DFT results

Calculations on BaZn₂Al₅ [Immm] with PBEsol yield a density of states within about 0.4 eV of the Fermi level of 0.316 states/eV per atom. Calculations on a neutral Al-on-Hf antisite in HfCoAl5 [P4/mmm] (28-atom cell) with HSE12s yield a density of states within about 0.4 eV of the Fermi level of 0.291 states/eV per atom. With r2SCAN+rVV10, we obtain for indium substituting for aluminum in Nb₂Cr₃Al [R3̄m] (1-in-4 replacement) a density of states within about 0.4 eV of the Fermi level of 0.606 states/eV per atom. Calculations on Ge substituting for As in Sb4AsTe7 [P-3m1] (1 in 4) with rVV10 (remark: doubtful) yield a density of states within about 0.4 eV of the Fermi level of 0.352 states/eV per atom. With r2SCAN+rVV10, we obtain for nickel substituting for copper in Co₃CuAl₄ [P2/m] (1-in-4 replacement) a density of states within about 0.4 eV of the Fermi level of 0.483 states/eV per atom. With r2SCAN+SOC, we obtain for Zr₃Pd₂In [P4/mmm] a density of states within about 0.4 eV of the Fermi level of 0.862 states/eV per atom. Calculations on Zr₁₁TiPdIn₃ [P4mm] with mBEEF yield a density of states within about 0.4 eV of the Fermi level of 1.030 states/eV per atom. With optPBE-vdW, we obtain for FeCo2Pt [P4mm] a density of states within about 0.4 eV of the Fermi level of 1.062 states/eV per atom, a spin polarisation near the Fermi level of -46.90 % and a largest spin moment on one atom of 2.648 μB. Calculations on Ba₂ScIrO₆ [Fm3̄m] with PBEsol yield a density of states within about 0.4 eV of the Fermi level of 0.434 states/eV per atom, a spin polarisation near the Fermi level of -17.70 % and a largest spin moment on one atom of 0.788 μB. Calculations on a neutral zirconium-site vacancy in YZrAs [I4/mmm] (supercell of 30 atoms) with PBEsol yield a density of states within about 0.4 eV of the Fermi level of 0.821 states/eV per atom. Calculations on antimony substituting for aluminum (next to 3 C) in Al₈C₃N₄ [R3̄m] (1-in-24 replacement) with r2SCAN+SOC yield a density of states within about 0.4 eV of the Fermi level of 0.103 states/eV per atom. Calculations on CrPd₅Au₆ [Immm] with optPBE-vdW (remark: not the ground state) yield a density of states within about 0.4 eV of the Fermi level of 0.740 states/eV per atom, a spin polarisation near the Fermi level of 29.80 % and a largest spin moment on one atom of 3.448 μB. With r2SCAN+SOC, we obtain for a neutral Y-on-Te antisite in Y5SnTe4 [I4/m] (30-atom cell) a density of states within about 0.4 eV of the Fermi level of 0.483 states/eV per atom. Calculations on a neutral strontium-on-tin antisite defect (8-fold site) in Sr₅Au₂Sn₅ [C2/m] (supercell of 36 atoms) with r²SCAN (remark: doubtful: a label or description may not fit the structure that was computed) yield a density of states within about 0.4 eV of the Fermi level of 0.449 states/eV per atom. With PBEsol, we obtain for a neutral zinc-on-lanthanum antisite defect in La₂AgZn₄Ge₃ [P4̄m2] (supercell of 30 atoms) a density of states within about 0.4 eV of the Fermi level of 0.292 states/eV per atom. Calculations on sodium substituting for silver in Ti₂Ag [I4/mmm] (1-in-9 replacement) with vdW-DF3-opt2 yield a density of states within about 0.4 eV of the Fermi level of 0.887 states/eV per atom.